First-principles data

## Zr2ON2 [C2/m], nickel interstitial (Ni_i)
the study of a defect (r²SCAN, against HSE06's band edges) results
energy of formation of the defect with the Fermi energy at the gap centre, in the growth limit that favours it: 1.27 eV
interstitial E_f at EF = Eg/2 (elemental chemical potential): 1.27 eV

## CsBiHgSe3 [Cmcm], nitrogen interstitial (N_i)
the study of a defect (r²SCAN+rVV10, against HSE06's band edges) results
energy of formation of the defect with the Fermi energy at the gap centre, in the growth limit that favours it: 3.82 eV
interstitial E_f at EF = Eg/2 (elemental chemical potential): 2.79 eV

## Ag6SiO4(SO4) [I41/amd], silicon interstitial (Si_i)
the study of a defect (r²SCAN, against HSE06's band edges) results
energy of formation of the defect with the Fermi energy at the gap centre, in the growth limit that favours it: 7.49 eV
interstitial E_f at EF = Eg/2 (elemental chemical potential): -0.61 eV

## Zn2SiO4 [Pbca], As on Si's site
the study of a defect (r²SCAN, against HSE06's band edges, with one trapped carrier's self-interaction removed) results
energy of formation of the defect with the Fermi energy at the gap centre, in the growth limit that favours it: -0.11 eV

## Sr2Ga2O5 [Pbca], interstitial F
the study of a defect (r²SCAN, against HSE06's band edges, with one trapped carrier's self-interaction removed) results
energy of formation of the defect with the Fermi energy at the gap centre, in the growth limit that favours it: 1.81 eV
E_f(F_i) at EF = E_VBM + Eg/2 with μ_F at its elemental value: -2.37 eV

## wurtzite-stannite Cu2MgSiS4, oxygen interstitial (O_i)
the study of a defect (r²SCAN, against HSE06's band edges) results
energy of formation of the defect with the Fermi energy at the gap centre, in the growth limit that favours it: 2.83 eV
interstitial E_f at EF = Eg/2 (elemental chemical potential): -1.26 eV

## Rb2US4 [I4/mmm], lithium interstitial (Li_i)
the study of a defect (r²SCAN+rVV10, against HSE06's band edges) results
energy of formation of the defect with the Fermi energy at the gap centre, in the growth limit that favours it: 0.55 eV
interstitial E_f at EF = Eg/2 (elemental chemical potential): -1.67 eV

## Ba5Ge2N6 [C2/c], germanium-site rhodium (Rh_Ge)
the study of a defect (r²SCAN, against HSE06's band edges) results
energy of formation of the defect with the Fermi energy at the gap centre, in the growth limit that favours it: 1.51 eV
mid-gap defect formation energy minimised over sites and allowed chemical potentials: 1.51 eV

## Li2TaNbO6 [R3], interstitial Na
the study of a defect (r²SCAN, against HSE06's band edges, with one trapped carrier's self-interaction removed) results
energy of formation of the defect with the Fermi energy at the gap centre, in the growth limit that favours it: 0.62 eV
interstitial E_f at EF = Eg/2 (elemental chemical potential): -0.89 eV

## MgCdS2 [P-4m2], sulfur-site antimony (Sb_S)
the study of a defect (r²SCAN, against HSE06's band edges) results
energy of formation of the defect with the Fermi energy at the gap centre, in the growth limit that favours it: 2.22 eV

## 2H-zinc(II) selenide, selenium-site bismuth (Bi_Se)
the study of a defect (r²SCAN, against HSE06's band edges) results
energy of formation of the defect with the Fermi energy at the gap centre, in the growth limit that favours it: 1.68 eV

## Ba3Mo2O9 [R-3c], interstitial Na
the study of a defect (r²SCAN, against HSE06's band edges, with one trapped carrier's self-interaction removed) results
energy of formation of the defect with the Fermi energy at the gap centre, in the growth limit that favours it: 1.57 eV
interstitial E_f at EF = Eg/2 (elemental chemical potential): 0.31 eV

## Sr4Sn4O11 [P1], interstitial Li
the study of a defect (r²SCAN, against HSE06's band edges, with one trapped carrier's self-interaction removed) results
energy of formation of the defect with the Fermi energy at the gap centre, in the growth limit that favours it: 1.68 eV
interstitial E_f at EF = Eg/2 (elemental chemical potential): 0.23 eV

## wurtzite MgSe [P63mc], interstitial Mg
the study of a defect (r²SCAN+rVV10, against HSE06's band edges, with one trapped carrier's self-interaction removed) results
energy of formation of the defect with the Fermi energy at the gap centre, in the growth limit that favours it: 0.25 eV
interstitial E_f at EF = Eg/2 (elemental chemical potential): 0.25 eV

## CdIn4Sb4Se [R3m], interstitial Ni
the study of a defect (r²SCAN+rVV10, against HSE06's band edges) results
energy of formation of the defect with the Fermi energy at the gap centre, in the growth limit that favours it: 1.63 eV
interstitial E_f at EF = Eg/2 (elemental chemical potential): 1.31 eV

## Be2Si2AsP3 [C2], nickel interstitial (Ni_i)
the study of a defect (r²SCAN, against HSE06's band edges) results
energy of formation of the defect with the Fermi energy at the gap centre, in the growth limit that favours it: 1.70 eV
interstitial E_f at EF = Eg/2 (elemental chemical potential): 1.12 eV

## eulytite (bismuth orthosilicate), copper interstitial (Cu_i)
the study of a defect (r²SCAN, against HSE06's band edges) results
energy of formation of the defect with the Fermi energy at the gap centre, in the growth limit that favours it: 1.69 eV
E_f(Cu_i) at EF = E_VBM + Eg/2 with μ_Cu at its elemental value: 1.69 eV

## BaZn2O3 [Immm], interstitial H
the study of a defect (r²SCAN, against HSE06's band edges) results
energy of formation of the defect with the Fermi energy at the gap centre, in the growth limit that favours it: 0.69 eV

## SrY2O4 [Pnma], K on Sr's site
the study of a defect (r²SCAN, against HSE06's band edges, with one trapped carrier's self-interaction removed) results
energy of formation of the defect with the Fermi energy at the gap centre, in the growth limit that favours it: -0.37 eV

## SnGeO4 [Cmmm], interstitial Cu
the study of a defect (r²SCAN, against HSE06's band edges) results
energy of formation of the defect with the Fermi energy at the gap centre, in the growth limit that favours it: 1.36 eV
interstitial E_f at EF = Eg/2 (elemental chemical potential): 1.36 eV

## La3GaO6 [Cmc21], copper interstitial (Cu_i)
the study of a defect (r²SCAN, against HSE06's band edges) results
energy of formation of the defect with the Fermi energy at the gap centre, in the growth limit that favours it: 2.16 eV
E_f(Cu_i) at EF = E_VBM + Eg/2 with μ_Cu at its elemental value: 2.16 eV

## wurtzite indium(III) phosphide, indium-site silver (Ag_In)
the study of a defect (r²SCAN, against HSE06's band edges) results
energy of formation of the defect with the Fermi energy at the gap centre, in the growth limit that favours it: 1.87 eV

## NdTm3S6 [P21/m], silver interstitial (Ag_i)
the study of a defect (r²SCAN, against HSE06's band edges) results
energy of formation of the defect with the Fermi energy at the gap centre, in the growth limit that favours it: 0.90 eV
E_f(Ag_i) at EF = E_VBM + Eg/2 with μ_Ag at its elemental value: 0.90 eV

## CdZn4Se4S [Imm2], selenium-site bismuth (Bi_Se)
the study of a defect (r²SCAN, against HSE06's band edges) results
energy of formation of the defect with the Fermi energy at the gap centre, in the growth limit that favours it: 1.80 eV

## AgCd2AlTe4 [I-42m], interstitial H
the study of a defect (r²SCAN+rVV10, against HSE06's band edges) results
energy of formation of the defect with the Fermi energy at the gap centre, in the growth limit that favours it: 1.86 eV

## anosovite-type tantalum(V) nitride, magnesium interstitial (Mg_i)
the study of a defect (r²SCAN, against HSE06's band edges) results
energy of formation of the defect with the Fermi energy at the gap centre, in the growth limit that favours it: -0.53 eV
interstitial E_f at EF = Eg/2 (elemental chemical potential): -2.50 eV

## AgCuHgGeTe4 [I-4], interstitial N
the study of a defect (r²SCAN, against HSE06's band edges) results
energy of formation of the defect with the Fermi energy at the gap centre, in the growth limit that favours it: 3.58 eV
interstitial E_f at EF = Eg/2 (elemental chemical potential): 2.55 eV

## Sb2Se2S [R-3m], Cl on Se's site
the study of a defect (r²SCAN+rVV10, against HSE06's band edges) results
energy of formation of the defect with the Fermi energy at the gap centre, in the growth limit that favours it: 0.32 eV

## Ga4GeSb2Se [I-42m], interstitial Pd
the study of a defect (r²SCAN, against HSE06's band edges) results
energy of formation of the defect with the Fermi energy at the gap centre, in the growth limit that favours it: 1.93 eV
interstitial E_f at EF = Eg/2 (elemental chemical potential): 0.60 eV

## Mg2Ni3O8 [C2/m], W on Ni's site
the study of a defect (r²SCAN, against HSE06's band edges) results
energy of formation of the defect with the Fermi energy at the gap centre, in the growth limit that favours it: 1.50 eV

## ScInSe2 [R-3m], scandium-site strontium (Sr_Sc)
the study of a defect (r²SCAN+rVV10, against HSE06's band edges) results
energy of formation of the defect with the Fermi energy at the gap centre, in the growth limit that favours it: 0.56 eV

## BaSr3Ti4O12 [I4mm], titanium-site aluminum (Al_Ti)
the study of a defect (r²SCAN, against HSE06's band edges, with one trapped carrier's self-interaction removed) results
energy of formation of the defect with the Fermi energy at the gap centre, in the growth limit that favours it: 0.00 eV